Simulation summary

HfZr2TiO8 (space group I-42m), +1% biaxial strain in the (001) plane by HSEsol → theoretical smallest direct gap 5.248 eV
Y4Te3Se2S2 (space group C2) by TM (remark: doubtful) → hole mass (harmonic mean over directions) 0.644 m_e
AgCuAl2 (space group I4/mmm) by r2SCAN → resistivity times mean free path, ρλ (in the basal plane) 8.238 10⁻¹⁶ Ω m², resistivity times mean free path, ρλ (along c) 9.050 10⁻¹⁶ Ω m²
trigonal ordered In0.25Al0.75As0.75P0.25 (space group P3m1) by HSE06 → theoretical band gap 1.75 eV
tetragonal LiInSe2 (space group P-4m2) by r2SCAN+D3(BJ) → formation energy -1.04 eV/atom
rhombohedral MgAsO3 (space group R-3) by r2SCAN → density 4.650 g/cm³, mean distance to the nearest neighbour 1.913 Å, lattice constant a 5.242 Å, lattice constant c 13.25 Å, mean distance from the As site to its 6 nearest neighbours 2.000 Å
trigonal Ta2NbTi3C3 (space group P3m1) by r2SCAN → density 8.696 g/cm³, mean distance to the nearest neighbour 2.152 Å, lattice constant a 3.078 Å, lattice constant c 14.76 Å, mean distance from the Ti site to its 3 nearest neighbours 2.137 Å
orthorhombic Ti2Rh2Co3Ni (space group Fmmm), uniaxial strain ∥ [001]: +1.2% by r2SCAN → volume 12.2 Å³/atom
trigonal Cu3AlNi2 (space group P3m1) by PBEsol (remark: doubtful) → magnetic moment 0.05 μB/atom
rhombohedral PdRuF6 (space group R-3) by PBEsol (remark: doubtful: a missing or small moment may come from starting with too little spin, or none) → spin polarisation near the Fermi level 14.68 %
monoclinic ordered In0.6Ga0.2Al0.2P (space group Cm), 2 GPa by vdW-DF3-opt2 → theoretical band gap 1.14 eV
CdHgZn2TeSe3 (space group Cm) by MACE-MPA-0+D3(BJ) (machine-learned potential) → transverse speed of sound in a polycrystal 1.544 km/s, elastic Debye temperature 172.1 K
monoclinic H2HgF4 (space group C2/m) by rVV10 (remark: doubtful) → hole mass (harmonic mean over directions) 3.780 m_e
hexagonal RbScO2 (space group P63/mmc), 4.5 GPa by LDA (VWN) → theoretical smallest direct gap 3.795 eV
orthorhombic VPSe (space group Immm) by SevenNet-0 (machine-learned potential) → formation energy -0.58 eV/atom
Ge3SeTe2 (space group P3m1), +2.4% biaxial strain in the (0001) plane, other dimensions held by PBEsol+SOC → theoretical smallest direct gap 0.675 eV